Cu replacing Si at the (111) twin boundary in NiSi with the MnP structure, area per solute atom of 1.14 nm² / DFT (r2SCAN) (remark: not checked against measurements) / min E_seg vs. substitutional solute in bulk NiSi (E_seg < 0: segregation favored) 0.08 eV
excess Ni atom in a SiC:H dielectric with 42% H, in charge state +1, EF = (E_VBM + E_CBM)/2, averaged over the most favourable site per cell / DD-PBE0 on r2SCAN geometries (remark: not checked against measurements; the glass is a bond-switching model; the glass settled further in some cells) / E_sol vs. isolated Ni atom -1.36 eV
Ta in Im-3m, randomly placed Hf atoms on Ta sites, 12.0 per 100 lattice sites / LDA on PBEsol geometries / DOS at EF 1.4 states/(eV atom)
zircon-type hafnium orthosilicate, As in an interstitial position (Asᵢ) / G0W0 from r2SCAN + r2SCAN relaxation energies (remark: a lower state may be missing; an unsure finite-size correction; the host's gap may be too narrow; not converged with the cell's size; not checked against measurements) / (+5/+3) level relative to the valence band maximum 2.17 eV / (+3/+1) level relative to the valence band maximum 3.94 eV
the reaction AlH(CH3)Cl* → Al(CH3)Cl* + H* on Al/Cu-terminated θ-CuAl2(101) / optB88-vdW//rev-vdW-DF2 (remark: the same calculation in rev-vdW-DF2 missed its lab check) / reaction barrier measured from the adsorbed reactant 0.19 eV / transition-state energy relative to the gas-phase reactant -1.26 eV
OOH adsorbed on the (111) face of iridium already covered with 1.9 cyclopentadienyl ligands per square nanometer, slab area 1.61 × 10⁻¹⁴ cm² per cell / rev-vdW-DF2 (remark: this method missed its lab check on clean surfaces; an adsorbed state may be short-lived; the layer has a lower arrangement that the search missed) / formation energy referenced to gas-phase H₂O and H₂ 2.95 eV
bare m-ZrO₂(1̄11) surface, surface Zr atom (bonded to 6 O, and to F of the adsorbate; 0.8 Å below the adsorbate-free surface's top heavy atom; one of 2 alike) beside intact adsorbed ClF3, surface coverage 0.75 nm⁻² / PBEsol ΔSCF on r2SCAN+rVV10 geometries (remark: its lab check passed, but had no case like this; its calibration, in a metal, may not carry over; at best metastable, as a reacted form is lower; less sure for a transition metal in a compound) / BE(Zr 3d5/2) relative to E_vac of the surface prior to adsorption (single-line experimental calibration) 186.39 eV
TaN (tantalum mononitride) in P6̄2m, interstitial Br diffusion, kick-out configuration with Br in place of N at the energy minimum, transport along the fastest axis [001] / RPBE + harmonic transition-state theory on rescaled r2SCAN geometries and vibrations (remark: not checked against measurements; the small cell strains the interstitial, raising its energy; the small cell strains the saddle, raising its energy; one saddle of the network is mostly a move of host atoms, with an assumed prefactor; a lower path may have been missed; most of the impurity would be trapped at vacancies, so a measured diffusivity would be lower) / log10 diffusivity (m²/s, T = 100 °C) -51.1 / log10 diffusivity (m²/s, T = 400 °C) -31.0 / log10 diffusivity (m²/s, T = 800 °C) -21.8 / apparent activation energy of the diffusion coefficient at 400 °C 3.31 eV / log10 of the diffusion pre-exponential factor D0 (m²/s) at 400 °C -6.2
zincblende cadmium telluride, As–P complex (As_Te–P_Te), charge +1, Cs symmetry, local vibrational mode: the highest of 4, mainly a stretch of As-P / DFT (r2SCAN) / KE(defect P)/KE(mode) 0.76 / normalized kinetic energy distribution (KED) weight in the mode for a neighboring As atom 2.31 Å away from the defect's P 0.22 / vibration angle of the defect's P atom from a ⟨111⟩ direction 17 degrees
aqueous conversion of [Zr(C7H4O3)(H2O)6]²⁺ (square antiprismatic, singlet, ligand bound by 1 carboxyl O and 1 phenolic O) to [Zr(C7H5O3)(OH)(H2O)4]²⁺ (pentagonal bipyramidal, singlet, ligand bound by 1 carboxyl O and 1 phenolic O, protonated at carboxyl O), balanced by liquid water; ligand, in any protonation state: salicylate / ωB97M-V/SMD//B3LYP-D4 with no outer waters (remark: not checked against measurements) / change in standard Gibbs free energy at 25 °C -4.1 kJ mol⁻¹
the aqueous cleavage of the Si-Si bond of SiF2-Si on an edge of a ten-atom cage cut from silicon and capped with H, as on a (100) face (a cluster model of silicon) by acid hydrolysis with H3O⁺, 3 further explicit waters, etchant at 1 mol/L, associative path / ωB97M-V/C-PCM//B3LYP-D4 (remark: this method missed its lab check; no saddle was found, so a constrained structure stands in for it; probably too high, as the hydronium must stay beside the bond) / Gibbs free energy of the first transition state (Si-O bond formation) relative to the separated reactants at 25 °C 87.6 kJ mol⁻¹ / Gibbs energy of the third transition state relative to the separated reactants, Si-Si breaks, 25 °C 164.9 kJ mol⁻¹
CoSi2 in Fm-3m, F trapped at a vacancy of Co, F next to 2 Si, including the vacancy's formation, F taken from F2 gas, removed Co referred to the pure element / r2SCAN+rVV10 on rescaled r2SCAN geometries (remark: not checked against measurements) / E_sol (no ZPE) 0.07 eV / solution energy including r2SCAN zero-point energy 0.09 eV